Computed values

Formula & Symmetry & Theory & Remark & Energy relative to the composition-weighted average of RuP$_{4}$ and RuAs$_{4}$ in their P$\bar{1}$ forms [meV atom⁻¹] \\
\hline
Ru$_{3}$As$_{7}$P$_{5}$ & P1, No. 1 & DFT-LDA & doubtful: it includes the strain energy of another functional's geometry & 33.75 \\